* CdSnSeTe [R3m, no. 160], sheet, 3 ML: vdW-DF-C09 density of states within about 0.2 eV of the Fermi level 0.131 states/eV per atom
* BaPdSbO6 [P312], neutral H interstitial, 27-atom cell: r²SCAN density of states within about 0.4 eV of the Fermi level 0.542 states/eV per atom
* ordered W1.5Mo0.5Cr(110) [P4/mmm, no. 123], 8.6 Å thick film: HSE12+SOC (remark: doubtful: it includes the strain energy of another functional's geometry) surface energy 3.8 J/m2
* ScRhAs(10-10) [P-62m, no. 189], 11.4 Å thick film: HSE03 calculated band gap 0.0 eV
* Ti2SnN [P63/mmc], Pb substituting for Sn, 1 in 8: PET-OMAD-S (machine-learned potential) substitution energy 0.7 eV
* SrGaSi(11-20) [P-6m2, no. 187], 4.2 Å thick film: GGA-PBEsol surface energy 1.0 J/m2
* Ni6In2N(111) [Fm-3m, no. 225], 4.3 Å thick film: GGA-PBEsol density of states within about 0.2 eV of the Fermi level 0.898 states/eV per atom
* ordered Ga0.8Al0.2As0.2Sb0.8 [R3m, no. 160]: r²SCAN density of states within about 0.4 eV of the Fermi level 0.041 states/eV per atom
* ordered Sc0.5Al0.5N [P3m1, no. 156]: GGA-PBEsol volume 12 Å³/atom
* Mg3PdAu5Zn3 [Imm2, no. 44]: GGA-PBEsol formation energy -0.5 eV/atom
* MnPt2Se6, neutral Se-on-Pt antisite in a sheet, 27-atom cell: r²SCAN calculated widest gap near the Fermi level 0.749 eV, calculated gap between filled and empty levels 0.749 eV
* YPd9In2 [P4/mmm, no. 123], neutral O(i) defect, 24-atom host supercell: vdW-DF2 density of states within about 0.4 eV of the Fermi level 0.624 states/eV per atom
* ε-InSe [P-6m2], Ti substituting for In (site 2 of 2), 1 in 16: r²SCAN+rVV10 net spin moment of the cell 1 μB, largest spin moment on one atom 0.816 μB
* CuGe2P3 [Imm2, no. 44]: GGA-PBEsol density of states within about 0.4 eV of the Fermi level 0.116 states/eV per atom
* Ti2Al3(100) [I4/mmm, no. 139], 7.0 Å thick film: HSE calculated band gap 0.0 eV
* SrTa2V2O11 [Cm, no. 8], Zr(Ta) defect (site 2 of 2), substituted fraction x = 1/4: r²SCAN lattice constant a 9.605 Å, lattice constant b 5.567 Å, lattice constant c 9.621 Å, mean distance from the doped site to its 6 nearest neighbours 2.077 Å, change in volume per atom 2.118 %
* TiCuGa [P-62m, no. 189]: OFR2 density of states within about 0.4 eV of the Fermi level 0.603 states/eV per atom
* ZrCuGe(001) [P4/nmm, no. 129], 20.0 Å thick film: HSE work function 3.0 eV
* Nb3Ru3GeSi2 [P-62m, no. 189]: GGA-PBEsol formation energy -0.6 eV/atom
* Cs2AuH5(100) [I4mm, no. 107], 12.4 Å thick film: r²SCAN surface energy 0.2 J/m2
* Sc3PdNi2(110) [P4/mmm, no. 123], 6.7 Å thick film: r²SCAN density of states within about 0.2 eV of the Fermi level 0.688 states/eV per atom
* NiSeO3(100) [Pnma, no. 62], 8.8 Å thick film: HISS (remark: not the ground state) calculated band gap 4.4 eV
* Nb(001) [Cccm, no. 66], 4.8 Å thick film: r²SCAN work function 4.4 eV [measured: Nb (bcc, Im-3m): work function 4.02 eV (single crystal, (001) face)]
* SrRh2O6(11-20) [P-31m, no. 162], 7.8 Å thick film: PBEsol+DMFT largest lasting moment of a d shell in the paramagnet 0.375 μB, largest instantaneous moment of a d shell 1.456 μB, mass enhancement of the quasiparticles 1.226
* La2PtAuZn4 [Amm2, no. 38], Ni(Pt) defect, substituted fraction x = 1/4: MS-PBEl (remark: doubtful: it includes the strain energy of another functional's geometry) substitution energy 1.5 eV
* Al2AsBi(110) [I-42d, no. 122], 8.5 Å thick film: rev-vdW-DF2 ionization potential 5.0 eV
* GaS2 [P-1, no. 2]: rSCAN calculated band gap 1.3 eV
* Zr5Cu2Al(100) [I4/mmm, no. 139], 4.3 Å thick film: GGA-PBEsol work function 3.6 eV
* BaSrUCoO6 [F-43m]: PBEsol+SOC largest spin moment on one atom 2.437 μB, largest orbital moment on one atom, in size 0.249 μB
* BaMn2PAs [I4mm, no. 107], Ge(As) defect, substituted fraction x = 1/5: GGA-PBEsol spin polarisation near the Fermi level -30.28 %, net spin moment of the cell 15.11 μB, largest spin moment on one atom 1.694 μB
* LiY3 [P6_3/mmc, no. 194]: HSE calculated band gap 0.0 eV
* CoNi2Al2, (10-11) film, about 9 Å thick (on the ordered crystal's own axes), with Cu for the outermost Al: HSE density of states within about 0.2 eV of the Fermi level 0.301 states/eV per atom, spin polarisation near the Fermi level -17.46 %, largest spin moment on one atom 1.846 μB